Compound; Space group; Case; Theory; Remark; Electron effective mass m* [m₀]
Al2GeSe; I-42d; -; r2SCAN; -; 0.34
HfSn2GeO8; Cmmm; -; r2SCAN; -; 0.29
AlIn2Se3; P1; nanosheet, thickness 1 layer; r2SCAN+D3(BJ); -; 0.22
Mg2SeI2; R-3m; -; rMS-RPBEl; -; 0.45
InRhF6; C2/m; nanosheet, thickness 1 layer; r2SCAN+D3(BJ); -; 1.54
MgIn2SiO6; I4/m; -; PBEsol; -; 0.22
Mg2Zn3Se5; I-4m2; -; r2SCAN; -; 0.16
Sr2SbBr; I41/amd; -; SOGGA; doubtful; 0.35
Li2MgTiO4; I-4m2; -; SOGGA; doubtful; 0.73
ReSeTe; P-1; nanosheet, 2-layer; rVV10; -; 1.54
In4SeS3; P1; -; LDA; -; 0.27
CaSb2F12; C2; nanosheet, thickness 1 layer; r2SCAN+D4; -; 0.97
Sr2CuAsO; P2_1/m; -; PBEsol; -; 0.78
LaY3Hf3ZrO14; R-3m; -; r2SCAN; -; 0.72
BaGeP2; I-42d; -; r2SCAN; -; 0.36
Hf3Ti2S10; C2/m; -; r2SCAN; doubtful; 0.84